Crystal	Case	Theory	Remark	Thermodynamically stable charge state for all Fermi levels in the gap of amorphous In2O3 [e]
In-site Al near the a-HfO2/a-In2O3 interface	z = 0.3 Å into amorphous In2O3, with z = 0 at interface 1	r²SCAN	one site in one model; shallow levels aren't counted	0.00